Computed values

Crystal; Case; Theory; Remark; Result
InMe3 adsorbed on hydroxylated monoclinic ZrO2(-111), with 2.3 terminal OH, 2.3 bridging OH and 2.3 H2O per nm²; coverage 0.75 per nm², intact; RPBE-D3//r2SCAN+rVV10; "not checked against measurements; a bond of the surface opens"; adsorption energy (negative if bound) -0.83 eV
Ni(EtCp)2 adsorbed on Ni/Si-terminated NiSi(111) precovered with 3.9 CH3 per nm²; 1.54 nm² cell; r2SCAN+rVV10//rev-vdW-DF2; the same calculation in rev-vdW-DF2 missed its lab check on clean surfaces; "adsorption energy E_ads (negative = bound) -1.36 eV; adsorption energy penalty vs. the clean surface (positive = weaker binding) 0.66 eV"
BCl₃ on the bare GaSb(110) surface; coverage 0.63 per nm², intact; ωB97M-V//r2SCAN+rVV10; the same calculation in r2SCAN+rVV10 missed its lab check; adsorption energy (negative if bound) -0.82 eV
GeH₄ on bare La₂O₃(0001) in its hexagonal polymorph; coverage 0.83 per nm², intact; ωB97M-V//r2SCAN+rVV10; not checked against measurements; adsorption energy (negative if bound) -0.33 eV
SiH3(NMe2) adsorbed on Ge(111), with one H on each top Ge atom; coverage 0.80 per nm², intact; r2SCAN+rVV10; not checked against measurements; adsorption energy (negative if bound) -0.29 eV
CH₃NCH₂ on the (111) surface of platinum; -; optB88-vdW//rev-vdW-DF2; the same calculation in rev-vdW-DF2 missed its lab check; "adsorption energy E_ads (negative = bound) -1.55 eV; ΔE_form with CH₄, NH₃ and H₂ gases as the energy reference 1.49 eV"
Mo(CO)6 adsorbed on Si(100)-(2×1), with one F on each dimer atom; coverage 0.85 per nm², intact; HSE06-D3//r2SCAN+rVV10; not checked against measurements; adsorption energy (negative if bound) -0.65 eV
MgCp2 adsorbed on hydroxylated bixbyite In2O3(111), with 3.4 bridging OH per nm²; coverage 0.56 per nm², intact; HSE06-D3//r2SCAN+rVV10; "not checked against measurements; partly dissociated, with a bond stretched by over 18%; a bond of the surface opens"; adsorption energy (negative if bound) -1.61 eV
SiHCl3 adsorbed on Ru/Si-terminated CsCl-type RuSi(110) precovered with 14.4 Si per nm²; 0.97 nm² cell; rev-vdW-DF2; this method missed its lab check on clean surfaces; adsorption energy E_ads (negative = bound) -0.41 eV
NbBr₅/NbSi₂(101̄2) (Si-terminated, Si precoverage 13.7 nm⁻²); 1.53 nm² cell; optB88-vdW//rev-vdW-DF2; "the same calculation in rev-vdW-DF2 missed its lab check on clean surfaces; the surface itself rearranges; the layer has a lower arrangement that the search missed"; adsorption energy E_ads (negative = bound) -1.95 eV
Al(N(CH3)2)2(iPr-amd) adsorbed on Al-terminated Ni2Al3(10-11); iPr-amd: N,N'-diisopropylacetamidinate; r2SCAN+rVV10//rev-vdW-DF2; the same calculation in rev-vdW-DF2 missed its lab check; "adsorption energy E_ads (negative = bound) -2.74 eV; E_form using solid Al and CH₄, NH₃ and H₂ gases as references 7.40 eV"
cyclo[CH2CH2CH2CHCH] adsorbed on Al-terminated NiAl(100); -; RPBE//rev-vdW-DF2; the same calculation in rev-vdW-DF2 missed its lab check; "adsorption energy E_ads (negative = bound) -0.85 eV; formation energy relative to CH₄(g) and H₂(g) 4.52 eV"
CH₄ adsorbed on bare tetragonal SrTiO₃(001) with TiO₂ termination; coverage 0.83 per nm², intact; ωB97M-V//r2SCAN+rVV10; the real surface's reconstruction is left out; adsorption energy (negative if bound) -0.26 eV
MoCp2Cl2 adsorbed on Mo(110) precovered with 11.4 Si per nm²; 1.75 nm² cell; rev-vdW-DF2; "this method missed its lab check on clean surfaces; the surface itself rearranges"; adsorption energy E_ads (negative = bound) -1.17 eV
N₂H₄ adsorbed on amorphous HfO₂ with 6.7 F per nm²; coverage 0.84 per nm², intact; r2SCAN+rVV10; "not checked against measurements; one small patch, and a learned potential made the glass; the surface is metastable, as it has a lower form; a bond of the surface opens"; adsorption energy (negative if bound) -1.88 eV
CO adsorbed on Si-terminated PtSi(011) (b < a < c) precovered with 12.7 Pt nm⁻²; 1.58 nm² cell; RPBE//rev-vdW-DF2; "the same calculation in rev-vdW-DF2 missed its lab check on clean surfaces; the surface itself rearranges; the layer rearranges into a lower form than its reference; an adsorbed state may be short-lived; the layer has a lower arrangement that the search missed; the layer is metastable"; "adsorption energy E_ads (negative = bound) -1.48 eV; adsorption energy penalty vs. the clean surface (positive = weaker binding) -1.13 eV"
Al(CH₃)₂Cl on RuAl(100) with Al termination and an O precoverage of 16.7 per nm²; 1.07 nm² cell; optB88-vdW//rev-vdW-DF2; "the same calculation in rev-vdW-DF2 missed its lab check on clean surfaces; the surface itself rearranges; the layer rearranges into a lower form than its reference; it may split as it lands; the layer has a lower arrangement that the search missed"; adsorption energy E_ads (negative = bound) -2.81 eV
RhF₃ adsorbed on the mixed aluminum/rhodium-terminated (110) face of RhAl already covered with 3.0 chlorine atoms per square nanometer; 1.01 nm² cell; RPBE//rev-vdW-DF2; the same calculation in rev-vdW-DF2 missed its lab check on clean surfaces; adsorption energy E_ads (negative = bound) -4.39 eV
CH₃OH adsorbed on Ru(0001) precovered with 1.3 dmbd per nm²; 1.59 nm² cell, dmbd: 2,3-dimethylbutadiene; optB88-vdW//rev-vdW-DF2; the same calculation in rev-vdW-DF2 missed its lab check on clean surfaces; adsorption energy E_ads (negative = bound) -0.68 eV
fluorine adatom on Si-terminated WSi₂(112) (tetragonal) bearing 12.1 preadsorbed fluorine atoms per square nanometre; 1.24 nm² cell; optB88-vdW//rev-vdW-DF2; "the same calculation in rev-vdW-DF2 missed its lab check on clean surfaces; the surface itself rearranges; the layer has a lower arrangement that the search missed; the search may have missed a lower arrangement of the layer; may include a further rebuilding of the surface"; "adsorption energy E_ads (negative = bound) -4.84 eV; adsorption energy penalty vs. the clean surface (positive = weaker binding) 0.79 eV"
Cu(iPr-amd) adsorbed on Al-terminated θ-CuAl2(001) precovered with 16.4 H per nm²; 1.83 nm² cell, iPr-amd: N,N'-diisopropylacetamidinate; optB88-vdW//rev-vdW-DF2; "the same calculation in rev-vdW-DF2 missed its lab check on clean surfaces; the surface itself rearranges; the layer rearranges into a higher form than its reference, and a lower one may exist; may include a further rebuilding of the surface"; "adsorption energy E_ads (negative = bound) -4.34 eV; adsorption energy penalty vs. the clean surface (positive = weaker binding) 0.10 eV"
Mo(N(CH3)2)4 adsorbed on Si-terminated tetragonal MoSi2(112) precovered with 4.8 H per nm²; 1.65 nm² cell; optB88-vdW//rev-vdW-DF2; the same calculation in rev-vdW-DF2 missed its lab check on clean surfaces; adsorption energy E_ads (negative = bound) -3.21 eV
I/NiSi₂(111) (adatom, Si-terminated surface, preadsorbed Cl at 7.8 nm⁻²); 1.15 nm² cell; r2SCAN+rVV10//rev-vdW-DF2; "the same calculation in rev-vdW-DF2 missed its lab check on clean surfaces; the surface itself rearranges; the layer rearranges into a higher form than its reference, and a lower one may exist"; "adsorption energy E_ads (negative = bound) -0.96 eV; adsorption energy penalty vs. the clean surface (positive = weaker binding) 1.63 eV"
HNMe2 adsorbed on bare α-Al2O3(1-102); coverage 0.82 per nm², intact; HSE06-D3//r2SCAN+rVV10; -; adsorption energy (negative if bound) -2.03 eV